DFT results

PBE gives Zr2NiZnAl2 [C2/m] (-1% biaxial strain in the (001) plane) a near-Fermi-level density of states (DOS, window half-width ≈ 0.2 eV) of 0.700 states/eV per atom, an energy relative to the unstrained structure of 1.996 meV/atom and a mean biaxial stress (tension positive) of -2.111 GPa. PBE predicts that orthorhombic YbScSi2 [Amm2] (remark: doubtful) has a near-Fermi-level density of states (DOS, window half-width ≈ 0.2 eV) of 0.590 states/eV per atom and an average electron speed at the Fermi level of 3.427 10⁵ m/s. rev-vdW-DF2 predicts that InGa3N3Sb [P3m1] (-1.5% biaxial strain in the (0001) plane, other dimensions held) has a near-Fermi-level density of states (DOS, window half-width ≈ 0.2 eV) of 0.127 states/eV per atom, an energy relative to the unstrained structure of 7.139 meV/atom and a mean biaxial stress (tension positive) of -4.818 GPa. GFN1-xTB (tight binding) gives a 2D form of ordered NbS1.5Se0.5 a near-Fermi-level density of states (DOS, window half-width ≈ 0.2 eV) of 1.342 states/eV per atom and a mean 2D Young's modulus of 44.62 N/m.